| crystal | symmetry | case | method | remark | work function Φ [eV] | expt. |
|---|---|---|---|---|---|---|
| AgCu2Sn(11-20) surface | P-6m2 | 8.1 Å thick film | rev-vdW-DF2 | doubtful: the cells may differ in a second way, such as a distortion that only some of them made, so their differences needn't come from the stated change | 4.06 | - |
| TaW2 | - | (10-10)-oriented slab, approximately 8 Å thick, {211} in cubic notation | vdW-DF-cx | - | 4.43 | - |
| FeCoB2(010) surface | P2_1/m | 6.0 Å thick film | PBE | - | 5.04 | - |
| Hf3SnSe8 | - | ultrathin sheet | PBEsol | - | 5.65 | - |
| tetragonal rutile vanadium dioxide(100) surface | - | 6.8 Å thick film | PBEsol | - | 5.73 | VO2 (P21/c): work function = 4.81 eV |
| Ta2Nb2TeSe7 | - | sheet | RPBE | doubtful | 4.72 | - |
| HgAg3(111) surface | Pm-3m | 7.1 Å thick film | PBE | - | 4.37 | - |
| AuIn4(110) surface | Ccce | 11.3 Å thick film | PBEsol | - | 4.14 | - |
| face-centered cubic platinum(001) surface | - | 6.0 Å thick film | PBE | - | 5.65 | Pt (fcc, Fm-3m): work function = 5.65 eV (polycrystal) |
| RuPd2NiGe2 | P-4m2 | (001) surface, 6.5 Å film | r2SCAN | - | 4.68 | - |
| LiSc2Ga2(100) surface | P4/mbm | 13.7 Å thick film | rev-vdW-DF2 | - | 3.64 | - |
| Ta3CN2(010) surface | Amm2 | 4.6 Å thick film | PBE | - | 4.31 | - |
| SrCu2Sb2(110) surface | P4/nmm | 6.8 Å thick film | optB86b-vdW | - | 4.23 | - |
| TaMoN | P4/nmm | (100) surface, 7.7 Å film | r2SCAN | - | 3.96 | - |
| AuCu3-type YSn3(111) surface | - | 5.4 Å thick film | PBEsol | doubtful | 3.99 | - |
| RuNiSi4(101) surface | P4/mmm | 15.9 Å thick film | LDA | - | 5.19 | - |
| MnPtSb | F-43m | (110) surface, 4.4 Å film | BLYP | - | 4.11 | - |
| zirconium ditelluride | P-3m1 | ultrathin sheet, layer count 3 | LDA | - | 5.12 | - |
| LaRh2As2(100) surface | P4/nmm | 4.3 Å thick film | WC | - | 3.94 | - |
| C40 tungsten disilicide(0001) surface | - | 8.9 Å thick film | PBE | - | 4.27 | WSi2 (I4/mmm): work function = 4.7 eV (approximate mid-value of reported values) |
| HfZr2N3(10-10) surface | P-3m1 | 5.5 Å thick film | PBE | - | 3.78 | - |
| E-phase TiNiSi(001) surface | - | 10.4 Å thick film | r2SCAN | - | 3.92 | - |
| Ti2SiGe(010) surface | P-6m2 | 7.0 Å thick film | PBE | - | 3.42 | - |
| InAlSTe2 | - | I substituting for Te (6-fold site) in a sheet, 12.5% I | PBEsol | doubtful | 5.27 | - |